Ag3BiS3 (R3c) / PET-OMat-S (machine-learned potential) / GH: 7.48 GPa / Young's modulus (Voigt–Reuss–Hill average): 20.20 GPa / elastic constant C11: 42.10 GPa / elastic constant C12: 17.52 GPa / elastic constant C13: 19.99 GPa / elastic constant C33: 20.35 GPa